isolated Nb atom on free-standing monolayer octahedral (1T) PtSe<sub>2</sub> with one Pt site vacant, at its adsorption site for approach from above, sheet supercell of 47 atoms | HSE06+rVV10 on r2SCAN+rVV10 geometries | ε<sub>HOMO</sub> relative to E<sub>vac</sub> on the atom's side: -4.79 eV | lowest unoccupied eigenvalue aligned to the electrostatic vacuum potential on the atom's side: -4.10 eV
one Cd atom on a free-standing GaSe monolayer missing one Se atom from its upper face, at its adsorption site for approach from above, sheet supercell of 63 atoms | HSE06+rVV10 on r2SCAN+rVV10 geometries | ε<sub>HOMO</sub> relative to E<sub>vac</sub> on the atom's side: -5.63 eV | lowest unoccupied eigenvalue aligned to the electrostatic vacuum potential on the atom's side: -3.83 eV